Computed values

r2SCAN meta-GGA run on NbSSe, 2D form finished: near-Fermi-level density of states (DOS, window half-width ≈ 0.2 eV) = 0.920 states/eV per atom
BLYP run on CaLaO6Ta2 [Fm-3m, #225] finished: near-Fermi-level density of states (DOS, window half-width ≈ 0.2 eV) = 0.300 states/eV per atom
DFT (PBEsol) run on ZrWN [Cm] finished: near-Fermi-level density of states (DOS, window half-width ≈ 0.2 eV) = 0.343 states/eV per atom
revPBE run on AgMo3NbTa [Cmm2, #35] finished: near-Fermi-level density of states (DOS, window half-width ≈ 0.2 eV) = 0.775 states/eV per atom
LAK run on FeB-type HfSi, under uniaxial strain of -1% in the [100] direction finished: near-Fermi-level density of states (DOS, window half-width ≈ 0.2 eV) = 0.196 states/eV per atom
DFT (PBEsol) run on Ni6BSi2 [P-62m], +1.6% biaxial strain in the (10-10) plane, other dimensions held finished: near-Fermi-level density of states (DOS, window half-width ≈ 0.2 eV) = 0.458 states/eV per atom, strain energy = 7.289 meV per atom, average in-plane stress (σxx + σyy)/2 (tensile > 0) = 7.511 GPa
DFT (PBE) run on 1T-IrTe2 finished: near-Fermi-level density of states (DOS, window half-width ≈ 0.2 eV) = 0.613 states/eV per atom, mean Fermi speed = 5.313 10⁵ m/s
RPBE run on InGaO3 [R3m] (remark: doubtful) finished: near-Fermi-level density of states (DOS, window half-width ≈ 0.2 eV) = 0.086 states/eV per atom
DFT-LDA run on Au2Mg [I4/mmm, #139] finished: near-Fermi-level density of states (DOS, window half-width ≈ 0.2 eV) = 0.314 states/eV per atom, mean Fermi speed = 11.01 10⁵ m/s
LDA (VWN) run on NiSi2Ti [P4/mmm, #123], biaxially strained by +2% in the (001) plane, cell otherwise fixed finished: near-Fermi-level density of states (DOS, window half-width ≈ 0.2 eV) = 0.474 states/eV per atom, mean Fermi speed = 4.261 10⁵ m/s
r2SCAN meta-GGA run on B1 AsSc finished: near-Fermi-level density of states (DOS, window half-width ≈ 0.2 eV) = 0.107 states/eV per atom
DFT (PBEsol) run on marcasite FeTe2 [Pnnm, #58], under uniaxial strain of -3% in the [010] direction finished: near-Fermi-level density of states (DOS, window half-width ≈ 0.2 eV) = 0.129 states/eV per atom